DFT results

AlGeO3 (P-31m), at 10 GPa | PET-MAD-S 1.6 (machine-learned potential) | direction-averaged lattice contribution to the thermal conductivity at 300 K: 41.84 W m⁻¹ K⁻¹ | lattice thermal conductivity κ⊥ (normal to c) at 300 K: 51.26 W m⁻¹ K⁻¹ | lattice thermal conductivity in the c direction at 300 K: 23.01 W m⁻¹ K⁻¹ | directionally averaged lattice thermal conductivity at 300 K without isotope scattering: 43.45 W m⁻¹ K⁻¹
In3GaSbAs3 (Amm2) | HSE06 | enthalpy of formation: -0.33 eV/atom
CdAuCsSe2 (Cmme) | PET-OMAD-S (machine-learned potential) | atomic volume: 29.8 A^3/atom
AlGaSe2 (Cm) | SG4 (remark: doubtful: it includes the strain energy of another functional's geometry) | enthalpy of formation: -0.58 eV/atom
Ta2CrIr (P4/mmm), -1.2% biaxial strain in the (001) plane | AM05 | average DOS within approximately ±0.2 eV of the Fermi level: 0.680 states/eV per atom | average Fermi velocity: 3.732 10⁵ m/s
Ge3Sn4 (R3m) | PBEsol (remark: without LO-TO splitting) | top zone-centre optical mode: 247 cm^-1
SiCl3 (R-3) | HSE06+D3 | minimum optical phonon frequency ω_min at the Γ point (imaginary modes negative): 25.29 cm^-1
ZnPd3 (Pm-3m), (001)-plane biaxial strain: +1.5% | HSE06 | minimum optical phonon frequency ω_min at the Γ point (imaginary modes negative): 121.2 cm^-1
Ir2HfSc2 (P-3m1) | rev-vdW-DF2 | average DOS within approximately ±0.2 eV of the Fermi level: 0.586 states/eV per atom
PtIrCe (Imma) | LDA | enthalpy of formation: -0.83 eV/atom
AlS (P63/mmc) | PET-OMAD-S+D3(BJ) (machine-learned potential) (remark: without LO-TO splitting) | top zone-centre optical mode: 509 cm^-1
MgPd5As (P4/mmm) | HSE06 | minimum optical phonon frequency ω_min at the Γ point (imaginary modes negative): 87.36 cm^-1